DFT results

bare gold (111) facet, removal of one surface atom as Au(g), 0.87 nm² cell
functional: RPBE//r2SCAN+rVV10
remark: not checked against measurements; an upper bound
removal energy (at the easiest site found, with any ligands taken from the surface): 3.02 eV